With r²SCAN+D3(BJ), we obtain for C<sub>48</sub>H<sub>20</sub>I<sub>4</sub> in P-1, No. 2 a volume of 11.3 Å³ per atom. Calculations on trigonal Se in P3121 with SCAN+rVV10 (remark: doubtful: it relaxed to a cell whose proportions differ from the given one's by over 8%) yield an onset of strong absorption (10 per μm) of 1.619 eV, a reflectance at 589 nm of 34.75 %, a refractive index at 589 nm of 3.769, an extinction coefficient at 589 nm of 0.601, a refractive index at 193 nm of 1.640 and an extinction coefficient at 193 nm of 1.268. Experimentally, it has a refractive index of 2.5 (hexagonal, in the basal plane, absorption-edge study). With DFT-r2SCAN, we obtain for Zr<sub>2</sub>Co<sub>2</sub>Cu in Immm, No. 71 an energy of formation of -0.19 eV per atom. With DFT-PBEsol, we obtain for CuCoAl<sub>2</sub> in P4/mmm, No. 123 a lowest optical phonon at the zone centre (negative if imaginary) of 109.8 cm⁻¹. With DD-r²SCANH+SOC, we obtain for Mg<sub>2</sub>Zn<sub>3</sub>S<sub>2</sub>Se<sub>3</sub> in Imm2, No. 44 (under biaxial strain of +1% in the (010) plane) a calculated band gap of 3.46 eV. Calculations on V<sub>3</sub>SnO<sub>8</sub> in P2, No. 3 (under biaxial strain of +2.25% in the (100) plane) with DFT-PBEsol yield a density of states within about 0.4 eV of the Fermi level of 0.451 states/eV per atom, a spin polarisation near the Fermi level of 88.67 %, a largest spin moment on one atom of 1.157 μB, an energy relative to the unstrained cell of 9.138 meV/atom and a mean in-plane stress, positive in tension of 6.570 GPa. Calculations on CdPb<sub>2</sub>ZnO<sub>4</sub> in Imm2, No. 44 with r²SCAN+rVV10 yield a volume of 17.8 Å³ per atom. With DFT-r2SCAN, we obtain for CrZn in P4/nmm a volume of 12.7 Å³ per atom. Calculations on C<sub>6</sub>H<sub>6</sub>O<sub>4</sub> in P2<sub>1</sub>, No. 4 with RS-DDH yield a calculated smallest direct gap of 6.774 eV. With DFT-PBEsol, we obtain for TiRuAl<sub>5</sub> in P4/mmm, No. 123 a density of states within about 0.2 eV of the Fermi level of 0.420 states/eV per atom. With DFT-r2SCAN, we obtain for C<sub>3</sub>H<sub>6</sub>N<sub>8</sub> in P-1, No. 2 (remark: doubtful) a hole mass (harmonic mean over directions) of 2.665 m_e. Calculations on Mg<sub>2</sub>Pd<sub>5</sub>Ag<sub>3</sub>Au<sub>2</sub> in Cm, No. 8 with optB88-vdW yield a density of states within about 0.4 eV of the Fermi level of 0.361 states/eV per atom.